{"compound": "CrO3", "space_group": "Ama2", "system": "-3.6% biaxial strain in the (001) plane, other dimensions held", "method": "PBE+D3(BJ)", "mean distance to the nearest neighbour [Å]": 1.623, "shortest distance from O to its first shell of neighbours [Å]": 1.580, "longest distance from O to its first shell of neighbours [Å]": 1.746}
{"compound": "YReSi", "space_group": "P4/nmm", "system": "on the lattice of YMnSi", "method": "GGA-PBEsol", "mean distance to the nearest neighbour [Å]": 2.631, "mean distance from the Re site to its 4 nearest neighbours [Å]": 2.508}